[r2SCAN+D3(BJ)-ATM] rhombohedral FLuS [R-3m]: hole mass (harmonic mean over directions) = 0.546 m_e
[GGA-PBEsol] trigonal GeSi₅ [P-3m1], uniaxial [0001] strain of +1% (remark: doubtful: the gap is so narrow that the bands may be inverted): hole mass (harmonic mean over directions) = 0.187 m_e